formula	space group	case	theory	result
Ti2Cl5	Cm	-	r2SCAN+U+rVV10	formation energy -1.85 eV per atom
Cs2HgS2	I4/mmm	-	r2SCAN meta-GGA	volume 43.4 Å³ per atom
LaCu3Mn4O12	Im-3	-	DFT (PBE)	formation energy -1.58 eV per atom
B2 VRu	Pm-3m	no spin	r2SCAN meta-GGA	shear modulus 86 GPa; Young's modulus 234 GPa
Ti2N2IBr	Pmmn	-	rev-vdW-DF2	volume 19.6 Å³ per atom
PbV3O6(PO4)	Pna21	-	r2SCAN+U	density 4.16 g/cm³; energy above competing phases 15 meV/atom
AgBiSn2Se4	C2/m	-	r2SCAN+rVV10	volume 25.8 Å³ per atom
Li5CuO2(O2)3	Amm2	-	DFT (PBE)	largest atomic moment 0.34 μB; magnetisation 0.00 T; size of the spin polarisation at Fermi level 0.0 %; lead of parallel spins over the best other order 0.0 meV per magnetic atom
KCoF4	Cmcm	-	r2SCAN+U	volume 14.8 Å³ per atom
Mn3CuP2	P-4m2	-	r2SCAN meta-GGA	volume 14.9 Å³ per atom
LiNO3	R-3c	-	HSE06 hybrid DFT	volume 9.7 Å³ per atom
Y2ScIr	P21/c	-	r2SCAN meta-GGA	largest atomic moment 0.09 μB; magnetisation 0.04 T; size of the spin polarisation at Fermi level 7 %; lead of parallel spins over the best other order 14 meV per magnetic atom
Na2CdSe2	Ibam	-	r2SCAN+rVV10	bulk modulus 27 GPa
Cs3MgBr5	I4/mcm	-	r2SCAN+rVV10	magnetic moment 0.00 μB per atom
Ac2TeI2	R-3m	-	DFT (PBE)	volume 45.9 Å³ per atom
ZnS2O7	C2	-	DFT (PBE)	volume 12.6 Å³ per atom